Calculated properties

With r²SCAN+rVV10, we obtain for HfO2:Y,F (Pbcn, Y cation fraction 3.12%, F anion fraction 1.56%) (stress-free, one quasi-random Hf31YO63F cell) a Q_Bader(Y), mean of 2.28 e, a Q_Bader(Hf), mean of 2.74 e, a Q_Bader(O), mean of -1.37 e and a Q_Bader(F), mean of -0.82 e.